Calculated properties

[LAK on r²SCAN geometries] amorphous InGaZnO₄ quenched at 3 K/ps, O atom (bonded to 1 Ga and 2 Zn at 1.82 to 1.96 Å), defect-free quenched configuration #7 (remark: such values missed their lab check; a learned potential made the glass): electric quadrupole coupling constant C_Q of the O-17 nucleus = 4.84 MHz